According to PBEsol, H at the Mo(110)/TiN(001) coincidence interface (0.84 nm² of interface per solute atom, surface cell ratio 12:10, relative rotation 26.2°, residual TiN strain -1.9% / -4.1%) (remark: the same calculation in r2SCAN missed its lab check; an idealized interface, with no sites tried inside the TiN; the fracture surfaces are metastable) has a Δ(2γ_int) per solute atom in the Rice-Wang model, solute on the Mo fracture surface (negative = embrittling) of -0.51 eV.

At the RPBE ΔSCF on r2SCAN+rVV10 geometries level, a C atom (bonded to H and 2 C, and to 2 Ru of the surface) of intact adsorbed 3-hexyne on Ru(0001), with a full layer of H in fcc hollows (coverage 0.99 per nm²) (remark: its lab check passed, but had no case like this; at best metastable, as a reacted form is lower; a bond of the surface opens) shows an EB(C 1s) (EF = 0, calibrated to one experimental line) of 284.17 eV.

According to one-shot HSE06 on r2SCAN+rVV10 orbitals and geometries, a free-standing (110) film of 5 cation layers cut from α-PbO2-type (Pbcn) SnO2 (indexed on a 4.7 × 5.7 × 5.2 Å cell, bare) (remark: not checked against measurements; the k-mesh can miss a band edge) has a two-surface average ionization energy (IE) of 8.31 eV.

At the r²SCAN level, a SiO2/Si(001) stack (interface index 1) (remark: one small model of the interface; the same calculation in HSE06 missed its lab check) shows a valence-band offset between Si and amorphous SiO2, positive when the Si VBM is higher of 3.01 eV and a conduction band step going from Si up to amorphous SiO2 of 2.59 eV.

According to ωB97M-V//ωB97X-D3(BJ), gaseous BH(OH2) (name: aquahydridoboron) (remark: more diffuse functions might bind the anion more) has a B 2p character of the excess-electron orbital in the fragmented anion of 43 %, an O 2p character of the excess-electron orbital in the fragmented anion of 15 %, a B 2s character of the excess-electron orbital in the fragmented anion of 14 %, a H 1s character of the excess-electron orbital in the fragmented anion of 5 %, a contribution from outside the free atoms' occupied shells to the added electron's orbital in the fragmented anion of 23 % and a r_rms of the excess-electron orbital (fragmented anion) of 2.5 angstrom.

According to r2SCAN+rVV10//rev-vdW-DF2, the surface reaction OBO_ads → BO_ads + O_ads on single-crystal Rh(111) (remark: the same calculation in rev-vdW-DF2 missed its lab check; the slab's lower magnetic state isn't used) has an Ea from the adsorbed reactant of 1.43 eV.

According to scalar-relativistic CCSD(T), an isolated pair of neutral B and Re atoms (lowest electronic state found, relative to the separate atoms) (remark: not checked against measurements; lacks spin-orbit coupling, which matters here) has an E_int at R = 0.7 Å of 190.1 eV, an E_int at R = 0.8 Å of 112.1 eV, an E_int at R = 0.9 Å of 67.33 eV, an E_int at R = 1 Å of 40.39 eV, an E_int at R = 1.1 Å of 23.47 eV and an E_int at R = 1.2 Å of 12.75 eV.

According to r2SCAN+rVV10, HBr-adsorbed anatase TiO2(101) (2.6 HBr/nm², initially bare) (in-plane supercell area: 1.16 nm2) has an average Bader charge, before surface modification, on surface Ti atoms that receive 1 added Br of 2.30 e, a final-state mean Bader charge of surface titanium bonded to 1 added Br of 2.31 e, a mean interatomic distance, prior to modification, along the Ti–O back bonds that stay intact, for surface Ti binding 1 added Br of 1.912 angstrom and an average backbond length to O after the modification for surface Ti bound to 1 of the added Br (intact backbonds only) of 1.966 angstrom.

According to rev-vdW-DF2//r2SCAN+rVV10, an inhibitor layer of benzenethiol (bound by PhSH + OH* → C6H5S* + H2O) on non-crystalline Al2O3 with 7.2 surface OH groups per square nanometer (1.11 nm² periodic slab model) (remark: r2SCAN+rVV10 missed its lab check on layers' densities and losses; one patch of a glass that a learned potential made; the full layer is unfavourable at 200 °C and 100 Pa; the slab has a lower form) has a ΔE_rxn per added molecule, 1.8 → 2.7 nm⁻² of 0.35 eV and a ΔE_rxn per added molecule, 2.7 → 3.6 nm⁻² of 0.37 eV.

According to r2SCAN with HSE06 band edges, a Ge atom occupying a Mg lattice site in sellaite (magnesium fluoride) (remark: an unsure finite-size correction) has a zero-phonon line energy E_ZPL for capture of an electron by the defect with charge +2 of 4.94 eV, a relaxation energy for electron capture in charge state +2 of 2.94 eV, a mean phonon energy Eph for capture of an electron by the +2 charge state of 65 meV, a lower-bound Huang-Rhys factor for capture of an electron by the defect with charge +2 of 45.4, a classical activation energy for non-radiative electron capture by a centre of charge +2 of 0.34 eV and an emission linewidth at room temperature for electron capture by the +2 charge state of 1.11 eV.

At the r²SCAN level, an In atom (with a share of the trapped electrons; neighbours O at 2.11, 2.19, 2.27 and 2.34 Å; nearest metal Zn at 2.88 Å; 1.99 Å from the defect) at an O vacancy (charge 0; the missing O was bonded to 2 In and 2 Zn; nearest metals Zn at 1.7 Å, In at 2.0 Å, Zn at 2.3 Å, In at 2.5 Å and In at 3.2 Å) in amorphous In-Ga-Zn oxide (In:Ga:Zn = 3:1:2) (remark: a learned potential made the glass; it may ionize in a larger cell) shows a change in atomic-sphere s occupancy Δns (same atom, with the defect minus without) of 0.13.

According to RPBE//r2SCAN+rVV10, the reaction O-H* + (O)2SiHCl* → (O)3SiH* + HCl (later ligand exchange; following O-H* + SiHCl3 → O-SiHCl2* + HCl and then O-H* + O-SiHCl2* → (O)2SiHCl* + HCl; the grafted Si is bonded to two O of the surface) on non-crystalline SiO2 with 4.1 surface OH per nm² (1.45 nm² simulation cell) (remark: not checked against measurements; one patch of a glass that a learned potential made) has a reaction energy to infinitely separated products (best site among those sampled) of 1.00 eV.

At the ωB97X-D3(BJ) level, gaseous CuF⁺ (doublet, cation of: copper monofluoride) shows a q_Hirshfeld(Cu) of 1.21 e, a q_Hirshfeld(F) of -0.21 e, a Cu Hirshfeld spin population of 0.68 and a F Hirshfeld spin population of 0.32.

According to rev-vdW-DF2, C2H2 on Zn/Ir(111) at an Zn precoverage of 15.5 atoms/nm² (periodic surface cell of 1.03 square nanometres) has a net Bader charge of the adsorbate of -0.74 e, a work-function difference between the surface with and without the adsorbate of -0.21 eV and an upper end of the adsorbate's harmonic vibrational spectrum of 2959 cm-1.

At the r²SCAN level, a Zn atom (bonded to 4 O; 3.88 Å from the defect) at an O vacancy (charge 0; the missing O was bonded to 1 Ga and 2 Zn; nearest metals Ga at 1.5 Å, Zn at 1.5 Å, Zn at 2.2 Å, Ga at 3.2 Å and Ga at 3.6 Å) in amorphous InGaZnO4 (remark: such values missed their lab check; a learned potential made the glass) shows a ⁶⁷Zn quadrupolar coupling constant C_Q of 32.0 MHz and an EFG asymmetry parameter η of 0.28.

At the transition-state theory on r2SCAN+rVV10 level, the etch step *CuI + *I → CuI2(g) (the Cu is an adatom, and takes I from the terrace) on Cu(111) with 1.1 I per nm² on its terrace (0.88 nm² cell) (remark: not checked against measurements; the products lie above the transition state) shows a log10 of the rate constant of the barrier-crossing step at 25 °C, with k in s⁻¹ of 11.1, a log10 of the rate constant of the barrier-crossing step at 250 °C, with k in s⁻¹ of 11.7 and a log10 of the rate constant of the barrier-crossing step at 600 °C, with k in s⁻¹ of 12.0.

According to transition-state theory on r2SCAN+rVV10, the reaction Si-O + HF → Si-F + H-O of one molecule with one Si-O bond in a-Zn2SiO4 (one scissile bond (1.64 Å, chosen for a low TS), attacked Si center bound to 4 O, leaving-group O to 1 Si and 2 Zn at 108° and 125° to the scissile bond) (remark: not checked against measurements; a learned potential made the glass; other bonds change too; may be several orders of magnitude too high; the search is unsure in glasses with a metal; the molecule is no longer intact at the start; rough, as the saddle's unstable mode wasn't resolved; a higher saddle may lie on the way; no tunnelling or back reaction) has a log10(k/s⁻¹) at 25 °C, with the molecule already next to the bond of 2.0.

At the r2SCAN+rVV10 level, Sc-doped polar orthorhombic ZrO2 (Pca2₁) with Sc on 6.25% of cation sites and charge-compensating vacancies on 1.56% of O sites ((001) film, εxx = εyy = -3%, single SQS cell (Zr30Sc2O63), lowest unconstrained switching pathway found, 32 f.u. switched) (remark: not checked against measurements; the path passes a structure below both polar states) shows a transition-state energy for polarization switching, relative to the initial polar state of 22.5 meV per formula unit.

According to rev-vdW-DF2, the reaction AlHCl2* → AlCl2* + H* on Ni(111) (remark: this method puts whole depositions too far uphill) has a reaction energy with each species adsorbed separately of -0.83 eV.

According to HSE06 + a hydrogenic model with r2SCAN's band mass, a Sn atom occupying an In lattice site in zinc-blende indium(III) antimonide (remark: an unsure finite-size correction; spin-orbit coupling matters here, and is left out; this method missed its lab check) has a (0/+1) donor level above the valence band of 0.36 eV and a (0/+1) donor level below the conduction band of 0.00 eV.

At the PBEsol level, cation–anion codoped Pca2₁ ZrO2 (Gd on 3.12% of cation sites, F on 1.56% of anion sites) (stress-free, single Zr31GdO63F special quasirandom structure, lowest-barrier path found without constraints for polarization reversal in 32 formula units) (remark: not checked against measurements; its saddle is one of uniform reversal) shows a transition-state energy for polarization switching, relative to the initial polar state of 38.4 meV per formula unit.

At the scalar-relativistic r2SCAN level, an isolated Mg⁰–Se⁰ atom pair (lowest state identified, spin-unrestricted SCF) shows a net number of unpaired electrons at 1.1 Å of 0.00, a net number of unpaired electrons at 1.2 Å of 0.00, a net number of unpaired electrons at 1.3 Å of 0.00, a net number of unpaired electrons at 1.4 Å of 0.00, a net number of unpaired electrons at 1.5 Å of 0.00 and a net number of unpaired electrons at 1.6 Å of 0.00.

At the HSE06 on r2SCAN+rVV10 geometries level, a bilayer of WSSe (Se-W-S from the bottom) on MoSSe (Se-Mo-S from the bottom) in AbA CbC stacking (bottom-up stacking notation, uppercase anions, strained into a commensurate 1×1 cell) (remark: not checked against measurements) shows a VB edge position at Γ relative to E_vac on the upper side of -6.159 eV, a VBM weight on layer 1 from the bottom of 12 %, a VBM weight on layer 2 from the bottom of 88 %, an EC(K) − E_vac,top of -5.071 eV, a contribution of layer 1 from the bottom to the conduction band minimum of 100 % and a contribution of layer 2 from the bottom to the conduction band minimum of 0.00 %.

At the r²SCAN level, an ordered alloy with Zn on 1 of 8 Ga sites in GaAs [F-43m] (neutral Ga7ZnAs8 cell of symmetry F-43m, in tension along [111], other stresses relaxed) shows a σ_true at 15% tensile strain of 13.2 GPa, a σ_true at 16.5% tensile strain of 13.3 GPa, a σ_true at 17.5% tensile strain of 13.3 GPa, a σ_true at 18.8% tensile strain of 12.9 GPa and a σ_true at 20% tensile strain of 8.64 GPa.

At the rev-vdW-DF2 level, solid Ir(C15H27Si)(C6H10) (C15H27Si has SMILES Cc1c(C)c([Si](C)(C)C(C)(C)C)[c-](C)c1C, C6H10 has SMILES C=C(C)C(=C)C) (P-1 molecular solid, 2 f.u. in each primitive cell, hypothetical packing borrowed from the analogous rhodium compound) shows an average length of the Ir–C bonds of 2.187 angstrom, a minimum intermolecular C–H distance of 2.64 angstrom, a shortest intermolecular H···H distance of 2.17 angstrom and a shortest intermolecular C···C distance of 3.62 angstrom.

According to rev-vdW-DF2, surface decomposition of CH3C(CH2)NCHC* to CH2C(CH2)NCHC* + H* on the Si termination of NiSi2(111) (remark: not checked against measurements) has a reaction energy with each species adsorbed separately of -0.27 eV.

At the r2SCAN+rVV10 level, the reaction PH3(g) → PH2* + H* (dissociative adsorption) at two neighbouring atoms of a step's edge (bare Si and bare Si) on Si(001)-(2×1):H surface with SB steps of the nonrebonded type, bare only at the reaction site (4.73 nm² simulation cell) shows a ZPE correction to the activation barrier, relative to the adsorbed state of -0.11 eV, a zero-point energy correction to the transition-state energy relative to the separated reactants of -0.01 eV, a zero-point vibrational contribution to ΔE_ads in the pre-reaction state of 0.10 eV and a ZPE(product) − ZPE(separated reactants) of 0.06 eV.

At the HISS level, a Si dangling bond with three C neighbors and an added H atom near the 4H-SiC(11-20)/SiO2 interface (0.8 Å on the 4H-SiC side of interface 2) (remark: one site in one model; a lower structure may be missing; the same calculation in HSE06 missed its lab check) shows a passivation energy E_pass vs. H2 molecules at EF = Ev + Eg/2 of 4H-SiC (exothermic if negative) of -1.35 eV.

According to ωB97M-V//ωB97X-D3(BJ), the reaction TaF(NH2)(g) + e⁻ → Ta(NH2)(g) + F⁻(g) (remark: not checked against measurements; a ground state's spin is unsure) has a thermochemical onset at 0 K of 3.21 eV.

According to r2SCAN+rVV10, SiMe3F adsorbed on bare Mo(110) (0.89 intact molecules per nm²) (remark: at best metastable, as a reacted form is lower in r2SCAN+rVV10) has an E_def,surf of 0.04 eV, an adsorbate strain energy (distortion/interaction analysis) of 0.05 eV, an interaction energy between the deformed adsorbate and the deformed surface of -0.78 eV and an adsorption energy contribution from nonlocal vdW correlation of -0.38 eV.

According to PBEsol, the (5 4 -1) surface of NiAl [Pm-3m] (unreconstructed, vicinal to (110)) (remark: not checked against measurements) has a work function Φ of 4.7 eV.

At the binary-encounter-Bethe (BEB) theory on Hartree-Fock orbitals with an ωB97M-V threshold level, gaseous Ni(acac)2 (name: bis(acetylacetonato)nickel) (remark: not checked against measurements; its ionization threshold is unsure; Hartree-Fock's electronic state may differ from DFT's; a ground state's spin is unsure; spin-contaminated) shows a total electron ionization (EI) cross-section maximum of 29.1 Å² and an electron energy at which the ionization cross section peaks of 89 eV.